When HfZrMo4O16 in Pm is calculated with SevenNet-0+D3(BJ) (machine-learned potential), the Voigt–Reuss–Hill shear modulus is 20.98 GPa, the Young's modulus (Voigt–Reuss–Hill average) is 55.50 GPa, the highest zone-center phonon frequency of the computed cell is 977.1 cm^-1, the enthalpy of mixing ΔH_mix from the Pmn21 end members ZrMo2O8 and HfMo2O8 is 0.127 meV atom⁻¹, the ν (Hill average) is 0.323 and the polycrystalline longitudinal sound velocity is 4.641 km/s.
We ran SevenNet-l3i5 (machine-learned potential) on orthorhombic Al1 Cr5 in Cmmm, no. 65 and found that its Voigt–Reuss–Hill shear modulus is 52.70 GPa, its Young's modulus (Voigt–Reuss–Hill average) is 144.8 GPa, its ν (Hill average) is 0.374, its polycrystalline longitudinal sound velocity is 6.333 km/s, its transverse sound velocity vt of the polycrystalline aggregate is 2.844 km/s and its θD from elastic constants is 415.0 K.
When cubic Pb1 Pt12 Sn3 in Im-3m, no. 229 is calculated with PET-OMAD-S (machine-learned potential), the Voigt–Reuss–Hill shear modulus is 56.31 GPa, the Young's modulus (Voigt–Reuss–Hill average) is 154.4 GPa, the highest zone-center phonon frequency of the computed cell is 168.9 cm^-1, the enthalpy of mixing ΔH_mix from the Pm-3m end members Pt3Sn and Pt3Pb is 0.268 meV atom⁻¹, the ν (Hill average) is 0.371 and the polycrystalline longitudinal sound velocity is 3.842 km/s.
We ran PET-MAD-S 1.6 (machine-learned potential) on tetragonal Cu15 In4 in P4/mmm, no. 123 and found that its Voigt–Reuss–Hill shear modulus is 36.42 GPa, its Young's modulus (Voigt–Reuss–Hill average) is 98.69 GPa, its second-order elastic constant C11 is 140.6 GPa, its second-order elastic constant C12 is 97.08 GPa, its second-order elastic constant C13 is 101.6 GPa and its second-order elastic constant C33 is 139.7 GPa.
We ran PET-MAD-S 1.6 (machine-learned potential) on orthorhombic Br1 Cs4 H3 in Pmmm, no. 47 and found that its Voigt–Reuss–Hill shear modulus is 5.68 GPa, its Young's modulus (Voigt–Reuss–Hill average) is 14.37 GPa, its ν (Hill average) is 0.265, its polycrystalline longitudinal sound velocity is 2.303 km/s, its transverse sound velocity vt of the polycrystalline aggregate is 1.302 km/s and its θD from elastic constants is 128.1 K.
When SrMnF6 in R-3m is calculated with PET-OMat-S (machine-learned potential), the Voigt–Reuss–Hill shear modulus is 15.18 GPa, the Young's modulus (Voigt–Reuss–Hill average) is 41.65 GPa, the second-order elastic constant C11 is 66.84 GPa, the second-order elastic constant C12 is 49.49 GPa, the second-order elastic constant C13 is 35.34 GPa and the second-order elastic constant C33 is 119.7 GPa.
We ran PET-OMAD-S (machine-learned potential) on orthorhombic Cu1 Ga2 Sc1 in Cmcm, no. 63 and found that its Voigt–Reuss–Hill shear modulus is 57.79 GPa, its Young's modulus (Voigt–Reuss–Hill average) is 144.4 GPa, its ν (Hill average) is 0.249, its polycrystalline longitudinal sound velocity is 5.118 km/s, its transverse sound velocity vt of the polycrystalline aggregate is 2.957 km/s and its θD from elastic constants is 391.4 K.
When orthorhombic Co5 Ir1 V6 in Immm, no. 71 is calculated with PET-OMat-S (machine-learned potential), the Voigt–Reuss–Hill shear modulus is 45.35 GPa, the Young's modulus (Voigt–Reuss–Hill average) is 126.1 GPa, the highest zone-center phonon frequency of the computed cell is 292.7 cm^-1, the ν (Hill average) is 0.390, the polycrystalline longitudinal sound velocity is 5.364 km/s and the transverse sound velocity vt of the polycrystalline aggregate is 2.278 km/s.
We ran SevenNet-0 (machine-learned potential) on orthorhombic Mo1 Ni2 in Cmcm, no. 63 and found that its Voigt–Reuss–Hill shear modulus is 48.49 GPa, its Young's modulus (Voigt–Reuss–Hill average) is 135.9 GPa, its ν (Hill average) is 0.402, its polycrystalline longitudinal sound velocity is 5.571 km/s, its transverse sound velocity vt of the polycrystalline aggregate is 2.257 km/s and its θD from elastic constants is 328.7 K.
We ran MACE-MPA-0 (machine-learned potential) on orthorhombic O1 Zn1 Zr2 in Cmcm, no. 63 and found that its Voigt–Reuss–Hill shear modulus is 59.51 GPa, its Young's modulus (Voigt–Reuss–Hill average) is 156.7 GPa, its ν (Hill average) is 0.317, its polycrystalline longitudinal sound velocity is 5.671 km/s, its transverse sound velocity vt of the polycrystalline aggregate is 2.935 km/s and its θD from elastic constants is 389.4 K.
We ran PET-OMat-S (machine-learned potential) on cubic Mn1 Rh1 Te1 in F-43m, no. 216 and found that its Voigt–Reuss–Hill shear modulus is 32.60 GPa, its Young's modulus (Voigt–Reuss–Hill average) is 88.72 GPa, its second-order elastic constant C11 is 144.0 GPa, its second-order elastic constant C12 is 87.30 GPa, its second-order elastic constant C44 is 35.79 GPa and its ν (Hill average) is 0.361.
We ran EAM (force field) on rhombohedral Ag5 Al2 in R-3m, no. 166 and found that its Voigt–Reuss–Hill shear modulus is 30.73 GPa, its Young's modulus (Voigt–Reuss–Hill average) is 83.79 GPa, its second-order elastic constant C11 is 154.0 GPa, its second-order elastic constant C12 is 82.01 GPa, its second-order elastic constant C13 is 72.36 GPa and its second-order elastic constant C33 is 158.2 GPa.
We ran DFT (PBEsol) on BaMnP2Se8 in P-3 and found that its Voigt–Reuss–Hill shear modulus is 23.14 GPa, its Young's modulus (Voigt–Reuss–Hill average) is 55.75 GPa, its second-order elastic constant C11 is 74.65 GPa, its second-order elastic constant C12 is 15.68 GPa, its second-order elastic constant C13 is 15.27 GPa and its second-order elastic constant C33 is 47.43 GPa.
When Al4GaP2As3 in Cm is calculated with PET-OMAD-S+D3(BJ) (machine-learned potential), the Voigt–Reuss–Hill shear modulus is 38.76 GPa, the Young's modulus (Voigt–Reuss–Hill average) is 99.72 GPa, the highest zone-center phonon frequency of the computed cell is 437.5 cm^-1, the enthalpy of mixing ΔH_mix from the Imm2 end members Al5P2As3 and Ga5P2As3 is 0.64 meV atom⁻¹, the ν (Hill average) is 0.286 and the Vickers hardness (empirical model) is 5.852 GPa.
We ran DFT (PBEsol) on TiAuTl in F-43m and found that its Voigt–Reuss–Hill shear modulus is 35.61 GPa, its Young's modulus (Voigt–Reuss–Hill average) is 96.68 GPa, its second-order elastic constant C11 is 146.5 GPa, its second-order elastic constant C12 is 96.34 GPa, its second-order elastic constant C44 is 45.06 GPa and its ν (Hill average) is 0.357.
When tetragonal N1 O1 Sb1 Th2 in I-4m2, no. 119 is calculated with MACE-MPA-0 (machine-learned potential), the Voigt–Reuss–Hill shear modulus is 53.33 GPa, the Young's modulus (Voigt–Reuss–Hill average) is 135.3 GPa, the second-order elastic constant C11 is 186.8 GPa, the second-order elastic constant C12 is 62.70 GPa, the second-order elastic constant C13 is 53.78 GPa and the second-order elastic constant C33 is 166.8 GPa.
When tetragonal Cr1 V5 W2 in I4/mmm, no. 139 is calculated with MACE-MPA-0 (machine-learned potential), the Voigt–Reuss–Hill shear modulus is 60.42 GPa, the Young's modulus (Voigt–Reuss–Hill average) is 167.8 GPa, the second-order elastic constant C11 is 331.1 GPa, the second-order elastic constant C12 is 246.5 GPa, the second-order elastic constant C13 is 179.6 GPa and the second-order elastic constant C33 is 378.3 GPa.
We ran PET-MAD-S 1.6 (machine-learned potential) on monoclinic Al1 Ga2 In3 P6 in Cm, no. 8 and found that its Voigt–Reuss–Hill shear modulus is 38.75 GPa, its Young's modulus (Voigt–Reuss–Hill average) is 98.38 GPa, its highest zone-center phonon frequency of the computed cell is 408.6 cm^-1, its enthalpy of mixing ΔH_mix from the Cm end members InGaP2 and InAlP2 is -0.042 meV atom⁻¹, its ν (Hill average) is 0.270 and its Vickers hardness (empirical model) is 5.851 GPa.
When orthorhombic Fe3 Ni2 Pt4 in Imm2, no. 44 is calculated with PET-OMat-S (machine-learned potential), the Voigt–Reuss–Hill shear modulus is 75.40 GPa, the Young's modulus (Voigt–Reuss–Hill average) is 198.5 GPa, the highest zone-center phonon frequency of the computed cell is 248.2 cm^-1, the enthalpy of mixing ΔH_mix from the I4/mmm end members Fe5Pt4 and Ni5Pt4 is -50.60 meV atom⁻¹, the ν (Hill average) is 0.316 and the polycrystalline longitudinal sound velocity is 4.397 km/s.
We ran MACE-MPA-0+D3(BJ) (machine-learned potential) on monoclinic Ge2 O8 Si1 Sn1 in P2/m, no. 10 and found that its Voigt–Reuss–Hill shear modulus is 127.6 GPa, its Young's modulus (Voigt–Reuss–Hill average) is 321.4 GPa, its highest zone-center phonon frequency of the computed cell is 827.6 cm^-1, its ν (Hill average) is 0.260, its polycrystalline longitudinal sound velocity is 8.149 km/s and its transverse sound velocity vt of the polycrystalline aggregate is 4.644 km/s.
When orthorhombic K4 Pb1 Sn1 Zn2 in Amm2, no. 38 is calculated with DFT (PBEsol), the Voigt–Reuss–Hill shear modulus is 8.15 GPa, the Young's modulus (Voigt–Reuss–Hill average) is 20.71 GPa, the ν (Hill average) is 0.270, the polycrystalline longitudinal sound velocity is 2.662 km/s, the transverse sound velocity vt of the polycrystalline aggregate is 1.494 km/s and the θD from elastic constants is 151.6 K.
We ran SevenNet-l3i5 (machine-learned potential) on monoclinic Ag2 Bi1 K2 Na2 Sb1 in Pm, no. 6 and found that its Voigt–Reuss–Hill shear modulus is 5.56 GPa, its Young's modulus (Voigt–Reuss–Hill average) is 15.06 GPa, its highest zone-center phonon frequency of the computed cell is 183.4 cm^-1, its enthalpy of mixing ΔH_mix from the Amm2 end members Na4Ag2SbBi and K4Ag2SbBi is 25.17 meV atom⁻¹, its ν (Hill average) is 0.356 and its polycrystalline longitudinal sound velocity is 2.386 km/s.
When triclinic Ge1 Pb3 Si4 Y6 in P1, no. 1 is calculated with PET-OMAD-S (machine-learned potential), the Voigt–Reuss–Hill shear modulus is 19.89 GPa, the Young's modulus (Voigt–Reuss–Hill average) is 54.52 GPa, the highest zone-center phonon frequency of the computed cell is 381.9 cm^-1, the ν (Hill average) is 0.370, the polycrystalline longitudinal sound velocity is 3.751 km/s and the transverse sound velocity vt of the polycrystalline aggregate is 1.702 km/s.
When rhombohedral Co4 Pd1 in R-3m, no. 166 is calculated with MEAM (force field), the Voigt–Reuss–Hill shear modulus is 90.74 GPa, the Young's modulus (Voigt–Reuss–Hill average) is 239.1 GPa, the second-order elastic constant C11 is 335.0 GPa, the second-order elastic constant C12 is 154.8 GPa, the second-order elastic constant C13 is 151.1 GPa and the second-order elastic constant C33 is 384.0 GPa.
We ran SOGGA on orthorhombic Cd2 K2 Rb2 Si1 Sn1 in Amm2, no. 38 and found that its Voigt–Reuss–Hill shear modulus is 8.17 GPa, its Young's modulus (Voigt–Reuss–Hill average) is 20.93 GPa, its highest zone-center phonon frequency of the computed cell is 291.2 cm^-1, its ν (Hill average) is 0.280, its polycrystalline longitudinal sound velocity is 2.726 km/s and its transverse sound velocity vt of the polycrystalline aggregate is 1.506 km/s.
When orthorhombic Al8 Ir2 W1 in Immm, no. 71 is calculated with MACE-MPA-0 (machine-learned potential), the Voigt–Reuss–Hill shear modulus is 88.12 GPa, the Young's modulus (Voigt–Reuss–Hill average) is 225.9 GPa, the ν (Hill average) is 0.282, the polycrystalline longitudinal sound velocity is 6.064 km/s, the transverse sound velocity vt of the polycrystalline aggregate is 3.342 km/s and the θD from elastic constants is 449.6 K.
We ran MACE-MPA-0 (machine-learned potential) on Sr2CaIn2As4 in C2/m and found that its Voigt–Reuss–Hill shear modulus is 16.12 GPa, its Young's modulus (Voigt–Reuss–Hill average) is 42.00 GPa, its ν (Hill average) is 0.303, its polycrystalline longitudinal sound velocity is 3.416 km/s, its transverse sound velocity vt of the polycrystalline aggregate is 1.816 km/s and its θD from elastic constants is 198.7 K.
We ran SevenNet-l3i5 (machine-learned potential) on tetragonal Co1 Ir3 Pt4 Si4 in I-42m, no. 121 and found that its Voigt–Reuss–Hill shear modulus is 32.07 GPa, its Young's modulus (Voigt–Reuss–Hill average) is 91.76 GPa, its highest zone-center phonon frequency of the computed cell is 448.0 cm^-1, its enthalpy of mixing ΔH_mix from the P4/nmm end members CoPtSi and IrPtSi is -7.654 meV atom⁻¹ and its ν (Hill average) is 0.431.
We ran SevenNet-0 (machine-learned potential) on hexagonal Ge1 Sn2 Zr6 in P-62m, no. 189 and found that its Voigt–Reuss–Hill shear modulus is 19.78 GPa, its Young's modulus (Voigt–Reuss–Hill average) is 55.73 GPa, its second-order elastic constant C11 is 141.1 GPa, its second-order elastic constant C12 is 99.78 GPa, its second-order elastic constant C13 is 88.47 GPa and its second-order elastic constant C33 is 105.0 GPa.
When tetragonal Au1 In1 Sn1 in P42/mmc, no. 131 is calculated with PET-OMAD-S (machine-learned potential), the Voigt–Reuss–Hill shear modulus is 7.70 GPa, the Young's modulus (Voigt–Reuss–Hill average) is 22.24 GPa, the second-order elastic constant C11 is 78.36 GPa, the second-order elastic constant C12 is 64.42 GPa, the second-order elastic constant C13 is 57.02 GPa and the second-order elastic constant C33 is 82.19 GPa.
We ran SevenNet-0 (machine-learned potential) on La6Sn3O2 in I4/mmm and found that its Voigt–Reuss–Hill shear modulus is 18.27 GPa, its Young's modulus (Voigt–Reuss–Hill average) is 49.44 GPa, its second-order elastic constant C11 is 80.43 GPa, its second-order elastic constant C12 is 51.45 GPa, its second-order elastic constant C13 is 37.25 GPa and its second-order elastic constant C33 is 92.33 GPa.
When monoclinic Ge1 Pt12 Si3 in Cm, no. 8 is calculated with PET-OMat-S (machine-learned potential), the Voigt–Reuss–Hill shear modulus is 50.93 GPa, the Young's modulus (Voigt–Reuss–Hill average) is 140.7 GPa, the highest zone-center phonon frequency of the computed cell is 381.6 cm^-1, the enthalpy of mixing ΔH_mix from the C2/m end members Pt3Si and Pt3Ge is 2.497 meV atom⁻¹, the ν (Hill average) is 0.381 and the polycrystalline longitudinal sound velocity is 3.955 km/s.